Calculated properties

crystal  space group  functional  net magnetic moment μ [μB per atom]
trigonal Mg1 O6 Pa2  #164  HSE  0.0
triclinic Bi4 Pb7 Se2 Te11  #2  r²SCAN  0.0
Ba4Sr7GaSb9  Iba2  r²SCAN+rVV10  0.0
Zn2SiAs5  I-42m  r²SCAN  0.0
rhombohedral O4 Sc7 Zr1  #160  GGA-PBEsol  0.0
SrIn2AsP  P63mc  r²SCAN+rVV10  0.0
cubic Hf1 Nb2 Ti1  #216  r²SCAN  0.4
tetragonal Bi2 In1 O6  #136  r²SCAN+rVV10  0.0
orthorhombic In1 La1 Sb2  #62  r²SCAN  0.0
ZrTa2Nb5  I4/mmm  GGA-PBEsol  0.0
orthorhombic Cu1 Nb1 Si1  #62  r²SCAN  0.0
orthorhombic In4 Mg1 N4 O1  #36  r²SCAN+rVV10  0.0
2H-WS2  P63/mmc  r²SCAN+D4  0.0
tetragonal Ag1 Ba1 N1  #131  r²SCAN+rVV10  0.0
Mg2Cd2InAsSe4  R3m  r²SCAN  0.0
Ti2O3  Ibca  r²SCAN+U  0.4